Simulation summary

Calculations on Au substituting for Ru in Nb6MoRu (space group I4/mmm) (1 in 4) with SevenNet-0 (machine-learned potential) yield a substitution energy of 0.69 eV.

With revTPSS, we obtain for Ti$_6$SiC$_2$ (space group P$\bar{6}$) a density of states within about 0.4 eV of the Fermi level of 0.630 states/eV per atom.

With HSE06+D3, we obtain for a sheet of ScI3 (space group R-3) (3 layers) an electron affinity of 3.65 eV.

With PBEsol, we obtain for NiCoFe$_3$Mn (1 1 0) (space group P4mm) (6.9 Å thick film) (remark: doubtful) a largest spin moment on one atom of 3.184 μB.

Calculations on RuV$_{11}$ (space group Immm) with r²SCAN yield a lattice constant a of 4.221 Å, a lattice constant b of 5.963 Å, a lattice constant c of 12.59 Å, a density of 6.934 g/cm³, a mean distance to the nearest neighbour of 2.550 Å and a shortest distance between two atoms of 2.540 Å.

Calculations on LaCaSr$_2$Te$_4$ (space group P2/m) with r²SCAN+SOC yield an energy of formation of -1.92 eV/atom.

Calculations on Cu$_2$Y$_2$O$_5$ (1 0 0) (space group C2/m) (22.9 Å thick film) with r²SCAN yield a work function of 4.87 eV.

Calculations on the W$_{Hf}$ defect in Al$_2$Cu$_4$HfCa (space group P$\bar{6}$m2) (1/4 substitution) with AM05 (remark: doubtful: it includes the strain energy of another functional's geometry) yield a substitution energy of 2.16 eV.

Calculations on the (11-20) surface of RbY2TlS4 (space group P-6m2) (10.0 Å film) with PBEsol yield a surface energy of 0.67 J/m2.

Calculations on AlRh$_2$W (space group P4/mmm) with PET-MAD-S 1.6 (machine-learned potential) yield an elastic constant C44 of 136.2 GPa, a Poisson's ratio (Hill average) of 0.267, a longitudinal speed of sound in a polycrystal of 5.482 km/s, a transverse speed of sound in a polycrystal of 3.089 km/s and an elastic Debye temperature of 425.1 K.

Calculations on Cl substituting for S in BSF (space group Amm2) (1 in 8) with LDA (remark: doubtful) yield a net spin moment of the cell of 0.494 μB and a largest spin moment on one atom of 0.142 μB.

With r²SCANh, we obtain for BaSr2Pb2Nb4O15 (space group P3m1) a calculated band gap of 4.03 eV.